Q: What does r2SCAN+rVV10 give for a Cl atom (bonded to 3 Ru of the surface) of reacted Cl2 (split into 2 × Cl (on Ru)) on Ru(0001), with a full layer of H in fcc hollows (coverage 0.99 per nm²) (remark: other products may be lower)?
A: The shortest Cl(adsorbate)–Ru(surface) bond length is 2.45 angstrom, the longest Cl–Ru(surf) bond length is 2.46 angstrom and the height above the topmost non-hydrogen atom of the adsorbate-free surface is 1.9 angstrom.